Calculated properties

C2Cl4N3P (Cmcm) was studied in DD-PBE0, where its computed electronic band gap equals 6.42 eV.